Computed values

tetragonal Cu2MnSiSe4 [I-42m] | optB88-vdW | ΔHf -0.31 eV per atom
Cr3Si [Pm-3n] | BEEF-vdW | ΔHf -0.33 eV per atom; vs measured: formation enthalpy = -33 kcal/mol, or -0.358 eV/atom (298 K)
monoclinic LuZrGe4 [Pm] | HSE06 | ΔHf -0.63 eV per atom
orthorhombic BaPb2SrO4 [Cmmm] | HSE06 | ΔHf -1.75 eV per atom
Zr3TaSi4 [Pm] | r²SCAN+SOC | ΔHf -0.84 eV per atom
tetragonal ScTi2PtN [I4/mcm] | r²SCAN | ΔHf -1.45 eV per atom
trigonal Ti5VC3N3 [P3m1] | PET-MAD-S 1.6 (machine-learned potential) | ΔHf -1.46 eV per atom
InGaAl2N4 [R3m] | r²SCAN+rVV10+SOC | ΔHf -0.95 eV per atom
cubic CdAgRhH6 [F-43m] | MS2 | ΔHf 0.10 eV per atom
rhombohedral Cd4SSeTe2 [R3m] | PBEsol | ΔHf -0.46 eV per atom
tetragonal ordered ZnS0.8Te0.2 [I-4m2] | PBEsol | ΔHf -0.71 eV per atom
LiGaSSe [Cm] | optB88-vdW (remark: doubtful: it includes the strain energy of another functional's geometry) | ΔHf -0.95 eV per atom
CsScSe2 [C2/c] | PET-OMAD-S (machine-learned potential) | ΔHf -1.49 eV per atom
NbMoSi4 [P4/mmm] | HSE06 | ΔHf -0.52 eV per atom
tetragonal RbMgAgTe2 [I-4m2] | PBEsol | ΔHf -0.75 eV per atom
trigonal In3Al3As2Sb4 [P3m1] | PBEsol | ΔHf -0.13 eV per atom
tetragonal Ti2Ru3Al [P4/mmm] | RPA@PBEsol (remark: doubtful: it includes the strain energy of another functional's geometry) | ΔHf -0.75 eV per atom
monoclinic Na2YBiO4 [P2/m] | rev-vdW-DF2 | ΔHf -2.25 eV per atom
PbLaAgSeTe2 [Cmcm] | LDA (remark: doubtful: it includes the strain energy of another functional's geometry) | ΔHf -0.80 eV per atom
tetragonal ZrGa2Ge [P4/mmm] | MS-B86bl | ΔHf -0.43 eV per atom
triclinic Zn2CdAl2Se6 [P1] | r²SCAN+D4 (remark: doubtful: it includes the strain energy of another functional's geometry) | ΔHf -0.88 eV per atom
RuCo2Ni2 [R-3m] | r²SCAN | ΔHf 0.11 eV per atom
rhombohedral InAl5P6 [R3] | PBEsol+D3(BJ) | ΔHf -0.45 eV per atom
hexagonal LiZnSb | PBEsol | ΔHf -0.37 eV per atom